* cubic Ho3Au3Sb4 in I-43d: DFT (r2SCAN) (remark: 4f moments left out) net magnetic moment μ 0.00 μB per atom
* tetragonal NdPdGa3 in I-4m2: DFT (r2SCAN) (remark: 4f moments left out) net magnetic moment μ 0.00 μB per atom
* Li5GaGe2O8 in P21: DFT (r2SCAN) net magnetic moment μ 0.00 μB per atom
* La2AgIn8 in P4/mmm: DFT (r2SCAN) net magnetic moment μ 0.00 μB per atom
* rhombohedral Sc6IrO12 in R-3: DFT (r2SCAN) (remark: the magnetic order is undecided) net magnetic moment μ 0.16 μB per atom
* cubic Hf6Ni7Ga16 in Fm-3m: DFT (r2SCAN) net magnetic moment μ 0.00 μB per atom
* tetragonal Y5Co2Au in I4/mcm: DFT (r2SCAN) net magnetic moment μ 0.00 μB per atom
* CoAl6Sn2 in P-62m: DFT (r2SCAN) net magnetic moment μ 0.00 μB per atom
* tetragonal CuGa3P2Se2 in P-4m2: DFT (r2SCAN) net magnetic moment μ 0.00 μB per atom
* Hf2B3 in Cmcm: r²SCAN+rVV10 net magnetic moment μ 0.00 μB per atom
* LaCu4Zn8 in I4/mmm: DFT (r2SCAN) net magnetic moment μ 0.00 μB per atom
* orthorhombic IrGe in Pnma: DFT (r2SCAN) net magnetic moment μ 0.00 μB per atom
* orthorhombic MgHf3Pt2 in Pmc21: DFT (r2SCAN) net magnetic moment μ 0.00 μB per atom
* Sr3HgGa8(SeO3)16 in P1: HSEsol net magnetic moment μ 0.00 μB per atom
* hexagonal C40 TiSi2: DFT (r2SCAN) net magnetic moment μ 0.00 μB per atom
* Ir2HfSi in Cmcm: DFT (r2SCAN) net magnetic moment μ 0.00 μB per atom
* hexagonal LiSiB in P63mc: hybrid DFT (HSE06) net magnetic moment μ 0.00 μB per atom
* tetragonal Cu2HgSiTe4 in I-4: r²SCAN+rVV10 net magnetic moment μ 0.00 μB per atom
* trigonal CaMg2As2 in P-3m1: r²SCAN+rVV10 net magnetic moment μ 0.00 μB per atom
* Ho8Cr7MoO32 in I222: r²SCAN+U (remark: 4f moments left out) net magnetic moment μ 0.17 μB per atom
* orthorhombic SrGeO2 in Pmmn: r²SCAN+rVV10 net magnetic moment μ 0.00 μB per atom
* orthorhombic Ti2Pt3 in Cmcm: DFT (r2SCAN) net magnetic moment μ 0.00 μB per atom
* alpha-PdBi2 in C2/m: DFT (r2SCAN) net magnetic moment μ 0.00 μB per atom
* arsenolite (As4O6) in Fd-3m: r²SCAN+rVV10 net magnetic moment μ 0.00 μB per atom